Calculated properties

When cobalt disilicide (I4/mcm, No. 140) (P = 6 GPa) is calculated with PET-OMAD-S (machine-learned potential), the lowest Γ-point phonon frequency excluding acoustic modes (imaginary reported as negative) is 183.2 1/cm.